DFT results

| Formula | Space group | Case | Method | Result |
|---|---|---|---|---|
| AgAuPdSn | F-43m | (110) surface, 18.4 Å film | DFT (PBEsol) | density of states within about 0.2 eV of the Fermi level 0.361 states/eV per atom |
| rhombohedral TiCo2Al2 | R3m, rhombohedral | - | mBEEF | density of states within about 0.2 eV of the Fermi level 0.834 states/eV per atom; spin polarisation near the Fermi level -25.27 %; largest spin moment on one atom 1.339 μB |